crystal  case  functional  remark  result
surface reaction BH3_ads → BH2_ads + H_ads on Ir(211) with 3.7 × 10¹⁴ cm⁻² of preadsorbed B  slab cell with a surface area of 1.09 nm²  harmonic transition-state theory on r2SCAN+rVV10//rev-vdW-DF2  the same calculation in rev-vdW-DF2 missed its lab check on clean surfaces' barriers; a bond is so stretched that an adsorbate may be little more than its pieces; an adsorbed state may be short-lived; no saddle was found on the path  log10 of the forward rate coefficient in s⁻¹ at 200 °C 8.6; log10 of the forward rate coefficient in s⁻¹ at 300 °C 9.3; log10 of the forward rate coefficient in s⁻¹ at 400 °C 9.8
reaction Cu(acac)* + H* → Cu* + Hacac* on Al/Cu-terminated η2-CuAl(001) (axes b < c < a)  Hacac: acetylacetone (enol), acac: acetylacetonate  harmonic transition-state theory on r2SCAN+rVV10//rev-vdW-DF2  the same calculation in rev-vdW-DF2 missed its lab check on barriers; the saddle is only one stage's, and another may be higher; DFT didn't follow the whole path  log10 of the forward rate constant in s⁻¹ at 200 °C, per site at unit coverages -3.4; log10 of the forward rate constant in s⁻¹ at 300 °C, per site at unit coverages -0.6; log10 of the forward rate constant in s⁻¹ at 400 °C, per site at unit coverages 1.4; lg(k_rev/s⁻¹) at 300 °C, site-normalised, unit coverages 4.5
the reaction CH3CCH* → CH3CC* + H* on Al/Ni-terminated NiAl(110) precovered with 5.3 Al(CH3) per nm²  0.94 nm² cell  harmonic transition-state theory on optB88-vdW//rev-vdW-DF2  the same calculation in rev-vdW-DF2 missed its lab check on clean surfaces' barriers; the layer rearranges into a higher form than its reference, and a lower one may exist  log10 of the forward rate coefficient in s⁻¹ at 200 °C -3.7; log10 of the forward rate coefficient in s⁻¹ at 300 °C -0.5; log10 of the forward rate coefficient in s⁻¹ at 400 °C 1.8; lg(k_rev/s⁻¹) at 300 °C, site-normalised, unit coverages 2.1
dissociation of adsorbed C6H6 into adsorbed cyclo[CCHCHCHCHCH] and adsorbed H on Rh(100)  -  harmonic transition-state theory on RPBE//rev-vdW-DF2  -  log10 of the forward rate coefficient in s⁻¹ at 200 °C -1.0; log10 of the forward rate coefficient in s⁻¹ at 300 °C 1.5; log10 of the forward rate coefficient in s⁻¹ at 400 °C 3.2; lg(k_rev/s⁻¹) at 300 °C, site-normalised, unit coverages 8.8; reactive sticking coefficient at 300 °C (log10) -4.9
splitting of CH3N(CH)CHC(CH2)O* into CH3NCHC(CH2)O* and CH* on the (010) face of NiSi terminated by nickel and silicon (b the shortest axis, c the longest)  -  harmonic transition-state theory on rev-vdW-DF2  this method missed its lab check on barriers  log10 of the forward rate coefficient in s⁻¹ at 200 °C 1.2; log10 of the forward rate coefficient in s⁻¹ at 300 °C 3.2; log10 of the forward rate coefficient in s⁻¹ at 400 °C 4.6; lg(k_rev/s⁻¹) at 300 °C, site-normalised, unit coverages -3.6
the reaction Ru(Me-amd)2(CO)2* → Ru(CH3NC(CH3)NCH2)(Me-amd)(CO)2* + H* on Ru(0001) precovered with 15.7 Zn per nm²  1.59 nm² cell, Me-amd: N,N'-dimethylacetamidinate  harmonic transition-state theory on optB88-vdW//rev-vdW-DF2  the same calculation in rev-vdW-DF2 missed its lab check on clean surfaces' barriers; may be too fast, as any rise to the separated fragments isn't counted  log10 of the forward rate coefficient in s⁻¹ at 200 °C -0.4; log10 of the forward rate coefficient in s⁻¹ at 300 °C 1.8; log10 of the forward rate coefficient in s⁻¹ at 400 °C 3.4; reactive sticking coefficient at 300 °C (log10) -10.5
reaction Cu(Me-amd)* + H* → Cu* + HMe-amd* on Al/Cu-terminated θ-CuAl2(101)  HMe-amd: N,N'-dimethylacetamidine, Me-amd: N,N'-dimethylacetamidinate  harmonic transition-state theory on optB88-vdW//rev-vdW-DF2  the same calculation in rev-vdW-DF2 missed its lab check on barriers  log10 of the forward rate constant in s⁻¹ at 200 °C, per site at unit coverages -1.2; log10 of the forward rate constant in s⁻¹ at 300 °C, per site at unit coverages 1.3; log10 of the forward rate constant in s⁻¹ at 400 °C, per site at unit coverages 3.0; lg(k_rev/s⁻¹) at 300 °C, site-normalised, unit coverages 6.8
elementary step MoO2F2* → MoOF2* + O* on CH3-covered Mo(110) with 7.1 preadsorbed CH3 per nm²  slab cell with a surface area of 1.12 nm²  harmonic transition-state theory on r2SCAN+rVV10//rev-vdW-DF2  the same calculation in rev-vdW-DF2 missed its lab check on clean surfaces' barriers; may be too fast, as any rise to the separated fragments isn't counted  log10 of the forward rate coefficient in s⁻¹ at 200 °C 3.6; log10 of the forward rate coefficient in s⁻¹ at 300 °C 5.3; log10 of the forward rate coefficient in s⁻¹ at 400 °C 6.5; base-10 logarithm of the reaction probability per incident gas molecule at 300 °C, if not blocked by the layer 0.0
Co(CO)3(NO)* → Co(CO)3* + NO* on Si-terminated CoSi2(111) with 5.4 CH3 nm⁻² preadsorbed  slab cell with a surface area of 1.12 nm²  harmonic transition-state theory on r2SCAN+rVV10//rev-vdW-DF2  the same calculation in rev-vdW-DF2 missed its lab check on clean surfaces' barriers; the surface itself rearranges; may be too fast, as any rise to the separated fragments isn't counted  log10 of the forward rate coefficient in s⁻¹ at 200 °C 9.4; log10 of the forward rate coefficient in s⁻¹ at 300 °C 10.0; log10 of the forward rate coefficient in s⁻¹ at 400 °C 10.5
the reaction Mo((CH3)3CN)2(N(CH3)2)2* → Mo((CH3)3CN)2(N(CH3)2)* + N(CH3)2* on Si-terminated Mo3Si(110)  -  harmonic transition-state theory on RPBE//rev-vdW-DF2  the barrier may be far too high, as the path may not begin at the reactant's lowest pose; the reactant is unbound in this method, so this means little  log10 of the forward rate coefficient in s⁻¹ at 200 °C 8.8; log10 of the forward rate coefficient in s⁻¹ at 300 °C 9.6; log10 of the forward rate coefficient in s⁻¹ at 400 °C 10.1
the reaction PtO(CH2CHCH2)* → PtO* + CH2CHCH2* on Pt(111)  -  harmonic transition-state theory on r2SCAN+rVV10//rev-vdW-DF2  the same calculation in rev-vdW-DF2 missed its lab check on barriers; DFT didn't follow the whole path  log10 of the forward rate coefficient in s⁻¹ at 200 °C 7.6; log10 of the forward rate coefficient in s⁻¹ at 300 °C 8.6; log10 of the forward rate coefficient in s⁻¹ at 400 °C 9.2; lg(k_rev/s⁻¹) at 300 °C, site-normalised, unit coverages 7.8
reaction MoH2Cp2* → MoH2(cyclo[CCHCHCHCH])(Cp)* + H* on Si-terminated tetragonal MoSi2(112) precovered with 3.0 (Cp) per nm²  slab cell with a surface area of 1.65 nm²  harmonic transition-state theory on optB88-vdW//rev-vdW-DF2  the same calculation in rev-vdW-DF2 missed its lab check on clean surfaces' barriers; the search may have missed a lower arrangement of the layer; may be too fast, as any rise to the separated fragments isn't counted  log10 of the forward rate coefficient in s⁻¹ at 200 °C -1.8; log10 of the forward rate coefficient in s⁻¹ at 300 °C 0.7; log10 of the forward rate coefficient in s⁻¹ at 400 °C 2.4; base-10 logarithm of the reaction probability per incident gas molecule at 300 °C, if not blocked by the layer -7.7